A substitutional Se impurity at the P site (SeP) in zinc-blende aluminum phosphide [F-43m, No. 216] was studied in DFT (r2SCAN), where its selenium Bader net charge at a total defect charge of +1 equals -1.59 e.